DFT results

## CdTe (space group No. 216), cleavage on the (100) plane, cleaved between atomic layers 1.64 Å apart, one surface Te-terminated and the other Cd-terminated
r2SCAN results
remark: not checked against measurements
σ_max of the rigid traction–separation curve: 12.3 GPa
opening displacement at peak traction: 1.05 Å